Calculated properties

CuAl in C2/m | r²SCAN | room-temperature resistivity: 6.9 μΩ-cm [measured: CuAl (body-centered orthorhombic): resistivity 11.4 μΩ cm]
Pd5Se4 in P21/c | PBEsol | room-temperature resistivity: 38.0 μΩ-cm
Sc3P2 in Pnma | r²SCAN | room-temperature resistivity: 67.0 μΩ-cm
padmaite (BiPdSe) | PBEsol + spin-orbit coupling | room-temperature resistivity: 51.0 μΩ-cm
Li2PtIn in F-43m | PBEsol + spin-orbit coupling | room-temperature resistivity: 9.5 μΩ-cm
ordered ZrSb0.5P0.5 in P63/mmc | r²SCAN | room-temperature resistivity: 30.0 μΩ-cm
MgTiRh in P4/nmm | r²SCAN | room-temperature resistivity: 26.0 μΩ-cm
Co3Al9Si in P63/mmc | r²SCAN | room-temperature resistivity: 16.0 μΩ-cm